First-principles data

## Mg₄Zn₃ (space group P6₃/m)
MACE-MPA-0 (machine-learned potential) results
lowest optical phonon at the zone centre (negative if imaginary): 52.05 cm⁻¹

## MgPd₁₄In (space group P4/mmm), neutral point defect In_Pd (site 1 of 5), 32-atom cell, from the pure elements
r²SCAN results
defect formation energy: -1.78 eV

## Ba₃SrNb₂O₉ (space group P3̄m1), point defect Re_Nb, 16.7% Re
r²SCAN results
remark: doubtful: the cells may differ in a second way, such as a distortion that only some of them made, so their differences needn't come from the stated change
lattice constant a: 5.960 Å
lattice constant c: 7.549 Å
mean distance from the doped site to its 3 nearest neighbours: 1.900 Å
change in volume per atom: -1.197 %

## LaMnGe (space group P4/nmm), neutral Ge vacancy, 24-atom cell, from the pure elements
r²SCAN results
remark: doubtful: it relaxed to a cell whose proportions differ from the given one's by over 8%
defect formation energy: 3.26 eV

## SrAu₃ (space group R3̄m), (112̄0)-oriented surface, 11.7 Å film
r²SCAN+SOC results
remark: doubtful: it includes the strain energy of another functional's geometry
surface energy: 0.84 J/m2

## MoNiSi (space group Pnma), (100)-oriented surface, 11.9 Å film
GGA-PBEsol results
density of states within about 0.2 eV of the Fermi level: 0.681 states/eV per atom

## InAl₂P₂Sb (space group Imm2), (010)-oriented surface, 12.4 Å film
mTASK results
ionization energy: 4.48 eV

## Ag6SnSb (space group P4/mmm)
AM05 results
density of states within about 0.4 eV of the Fermi level: 0.280 states/eV per atom

## Y₂ZrP₃ (space group I4/mmm), neutral point defect Zrᵢ, 30-atom cell
OFR2 results
remark: doubtful: the average over energy may be far from the value at the Fermi level itself, and can even change the other way
density of states within about 0.4 eV of the Fermi level: 0.317 states/eV per atom

## chalcopyrite AgInTe₂, point defect S_Te, 1 in 16
HSE results
remark: doubtful: it includes the strain energy of another functional's geometry
substitution energy: -0.05 eV

## LaAs₂ (space group P2₁/c), (001)-oriented surface, 10.2 Å film
DFT-LDA results
ionization energy: 3.60 eV

## HfZrBiSb (space group P3̄m1), point defect Sn_Sb (next to 6 Zr), 1 in 8
LDA+SOC results
density of states within about 0.4 eV of the Fermi level: 0.397 states/eV per atom